| formula | symmetry | case | theory | calculated bandgap energy [eV] |
|---|---|---|---|---|
| NbSi4C5 | P3m1 | - | DFT-LDA | 0.00 |
| Ti<sub>7</sub>CN<sub>6</sub> | R-3m | - | GGA-PBE | 0.00 |
| NbTa<sub>3</sub>Si<sub>4</sub> | Pmm2 | - | DFT-LDA | 0.00 |
| tin monosulfide | - | two-dimensional crystal, -0.75% in-plane biaxial strain | HSE03 | 1.67 |